Calculations on Ba3RuO6 (space group C2/m) with DFT-r2SCAN yield a minimum Ru–O interatomic distance of 1.91 Å and a minimum Ba–O interatomic distance of 2.56 Å.
Calculations on ZrNbAl (space group #139) with DFT-r2SCAN yield a smallest niobium–niobium separation d_min of 2.75 Å, a minimum Nb–Al interatomic distance of 2.82 Å and a minimum Zr–Al interatomic distance of 2.84 Å.
With DFT-r2SCAN, we obtain for Pd8Ga2Al (space group #71) a minimum Pd–Ga interatomic distance of 2.58 Å and a minimum Pd–Al interatomic distance of 2.61 Å.
With DFT-r2SCAN, we obtain for BaIrIn (space group #12) a smallest iridium–iridium separation d_min of 2.55 Å, a minimum Ir–In interatomic distance of 2.74 Å and a minimum Ba–Ir interatomic distance of 2.98 Å.
With DFT-r2SCAN, we obtain for TiAgAl (space group #63) a smallest aluminum–aluminum separation d_min of 2.77 Å, a smallest titanium–titanium separation d_min of 2.79 Å and a minimum Ag–Al interatomic distance of 2.80 Å.
Calculations on C6H18CoHgN4Sb2Se5 (space group #2) with r2SCAN+rVV10 yield a minimum N–H interatomic distance of 1.02 Å, a minimum H–C interatomic distance of 1.09 Å, a minimum N–C interatomic distance of 1.47 Å, a minimum N–Co interatomic distance of 2.06 Å, a minimum Co–Se interatomic distance of 2.47 Å and a minimum H–Se interatomic distance of 2.54 Å.
Calculations on FeOCl-type zirconium nitride chloride with r2SCAN+rVV10 yield a minimum Zr–N interatomic distance of 2.14 Å and a minimum Zr–Cl interatomic distance of 2.61 Å.
Calculations on Rb4RuO4 (space group #87) with DFT-r2SCAN yield a minimum Ru–O interatomic distance of 1.90 Å and a minimum Rb–O interatomic distance of 2.69 Å.
With r2SCAN+rVV10, we obtain for K2LiSbBr6 (space group #148) a minimum Li–Br interatomic distance of 2.71 Å, a minimum Sb–Br interatomic distance of 2.80 Å and a minimum K–Br interatomic distance of 3.25 Å.
Calculations on YNi4Sn (space group #65) with DFT-r2SCAN yield a smallest nickel–nickel separation d_min of 2.46 Å, a minimum Ni–Sn interatomic distance of 2.54 Å and a minimum Y–Ni interatomic distance of 2.77 Å.
With r2SCAN+U+rVV10, we obtain for Cs3PbMn2Br9 (space group #164) a minimum Mn–Br interatomic distance of 2.66 Å, a minimum Pb–Br interatomic distance of 2.94 Å and a minimum Cs–Br interatomic distance of 3.87 Å.
Calculations on Rb2KCuF6 (space group #87) with DFT-r2SCAN yield a minimum Cu–F interatomic distance of 1.89 Å, a minimum K–F interatomic distance of 2.50 Å and a minimum Rb–F interatomic distance of 2.98 Å.
Calculations on PdCuGa5 (space group #15) with DFT-r2SCAN yield a minimum Cu–Ga interatomic distance of 2.45 Å and a minimum Pd–Ga interatomic distance of 2.49 Å.
With DFT-r2SCAN, we obtain for SmNi9In2 (space group #127) a smallest nickel–nickel separation d_min of 2.36 Å, a minimum Ni–In interatomic distance of 2.61 Å and a minimum Sm–Ni interatomic distance of 3.01 Å.
Calculations on Sc4Mg3In (space group I4/mmm) with DFT-r2SCAN yield a minimum Sc–Mg interatomic distance of 3.06 Å and a minimum Sc–In interatomic distance of 3.11 Å.
With DFT-r2SCAN, we obtain for RhAsSe (space group #29) a minimum As–Se interatomic distance of 2.43 Å and a minimum Rh–As interatomic distance of 2.45 Å.
With DFT-r2SCAN, we obtain for KSmP4O12 (space group C2/c) a minimum P–O interatomic distance of 1.48 Å, a minimum Sm–O interatomic distance of 2.39 Å and a minimum K–O interatomic distance of 2.75 Å.
With r2SCAN+rVV10, we obtain for Ba2YBi2 (space group #72) a minimum Y–Bi interatomic distance of 3.11 Å and a minimum Ba–Bi interatomic distance of 3.52 Å.
Calculations on YPd6Ga4 (space group #187) with DFT-r2SCAN yield a minimum Pd–Ga interatomic distance of 2.51 Å and a minimum Y–Pd interatomic distance of 3.16 Å.
With DFT-r2SCAN, we obtain for CsCN5 (space group #14) a smallest nitrogen–nitrogen separation d_min of 1.26 Å, a minimum C–N interatomic distance of 1.34 Å and a minimum Cs–N interatomic distance of 3.24 Å.
With DFT-r2SCAN, we obtain for Zr5Re24 (space group I-43m) a smallest rhenium–rhenium separation d_min of 2.51 Å and a minimum Zr–Re interatomic distance of 2.78 Å.
With DFT-r2SCAN, we obtain for PrTl (space group #221) a minimum Pr–Tl interatomic distance of 3.39 Å.
With DFT-r2SCAN, we obtain for TaVMo14 (space group #65) a smallest molybdenum–molybdenum separation d_min of 2.71 Å, a minimum Ta–Mo interatomic distance of 2.73 Å and a minimum V–Mo interatomic distance of 2.73 Å.
Calculations on MnNi2 (space group Cmcm) with DFT-r2SCAN yield a minimum Mn–Ni interatomic distance of 2.46 Å and a smallest nickel–nickel separation d_min of 2.46 Å.
Calculations on Pb(SeO3)2 (space group #14) with DFT-r2SCAN yield a minimum Se–O interatomic distance of 1.70 Å and a minimum Pb–O interatomic distance of 2.16 Å.
Calculations on LiIrSb (space group #129) with DFT-r2SCAN yield a minimum Ir–Sb interatomic distance of 2.65 Å and a minimum Li–Ir interatomic distance of 2.75 Å.
With DFT-r2SCAN, we obtain for NiGaAm3S7 (space group #173) a minimum Ga–S interatomic distance of 2.26 Å, a minimum Ni–S interatomic distance of 2.41 Å and a minimum Am–S interatomic distance of 2.79 Å.
With DFT-r2SCAN, we obtain for TiNi6Al5 (space group #71) a minimum Ni–Al interatomic distance of 2.49 Å and a minimum Ti–Ni interatomic distance of 2.49 Å.
With DFT-r2SCAN, we obtain for MgRuRh6 (space group #123) a smallest rhodium–rhodium separation d_min of 2.66 Å, a minimum Ru–Rh interatomic distance of 2.66 Å and a minimum Mg–Rh interatomic distance of 2.69 Å.
Calculations on Mg13Au2 (space group P-1) with DFT-r2SCAN yield a minimum Mg–Au interatomic distance of 2.65 Å.
Calculations on ScHf2Co (space group Pnma) with DFT-r2SCAN yield a minimum Hf–Co interatomic distance of 2.50 Å and a minimum Sc–Co interatomic distance of 2.52 Å.
With DFT-r2SCAN, we obtain for Li3CmAs2 (space group #164) a minimum Li–As interatomic distance of 2.56 Å, a smallest lithium–lithium separation d_min of 2.65 Å and a shortest Cm–As bond length of 3.02 Å.